Calculated properties

r2SCAN+rVV10 gives the etch step PF3(g) → F (on 1 Sn) + PF2 (on 1 O and 1 Sn) (PF3 breaking its P-F bond) on SnO2(110) (rutile, P4_2/mnm, clean surface) (supercell cross-section 1.29 nm²) (remark: not checked against measurements; sensitive to the slab's thickness) an intrinsic activation barrier (referenced to the adsorbed reactants) of 0.33 eV, a barrier height relative to the separated reactants of -0.45 eV, a reverse barrier height of 1.61 eV and an overall activation energy (maximum energy increase from any state to any subsequent state) of 0.33 eV.